{"formula": "Ga2In3P4Sb (11-20)", "sg": "R3m, No. 160", "case": "6.2 Å film", "xc": "N12-SX", "calculated minimum direct band gap [eV]": 1.041}
{"formula": "Cd2HgSe2Te", "sg": "Cm", "xc": "HISS", "calculated minimum direct band gap [eV]": 1.115}
{"formula": "K4CdBi2", "sg": "R-3m", "case": "(11-20) surface, 6.1 Å film", "xc": "HSE06", "calculated minimum direct band gap [eV]": 0.992}
{"formula": "Ca2AsI", "sg": "R-3m, No. 166", "xc": "GW (G0W0 from r²SCAN)", "calculated minimum direct band gap [eV]": 3.128}
{"formula": "MgI2", "sg": "R-3m", "case": "sheet, 1 layer", "xc": "HSE06+D3", "calculated minimum direct band gap [eV]": 5.081, "hole effective mass (harmonic mean over directions) [mₑ]": 0.602}
{"formula": "MoGeO4 (110)", "sg": "I41md, No. 109", "case": "6.8 Å film", "xc": "HSE06", "calculated minimum direct band gap [eV]": 1.971, "maximum site-projected spin moment [μB]": 0.000}
{"formula": "TiSiC2 (100)", "sg": "P-4m2, No. 115", "case": "11.1 Å film", "xc": "HSE12s", "calculated minimum direct band gap [eV]": 1.143}
{"formula": "YWN3", "sg": "Ama2", "case": "(100) surface, 5.6 Å film", "xc": "r²SCAN+SOC", "calculated minimum direct band gap [eV]": 1.946}
{"formula": "Cu3InO2 (110)", "sg": "Cmce, No. 64", "case": "4.6 Å film", "xc": "HSEsol", "calculated minimum direct band gap [eV]": 1.961}
{"formula": "Cd2MgS3 (010)", "sg": "Cmc21, No. 36", "case": "10.6 Å film", "xc": "HSE06", "calculated minimum direct band gap [eV]": 3.007}
{"formula": "NaReO4", "sg": "I41/a", "case": "(001) surface, 11.5 Å film", "xc": "LDA", "calculated minimum direct band gap [eV]": 3.470}
{"formula": "Cd4SnS4Se", "sg": "R3m", "case": "(11-20) surface, 7.8 Å film", "xc": "PBEsol", "calculated minimum direct band gap [eV]": 0.304}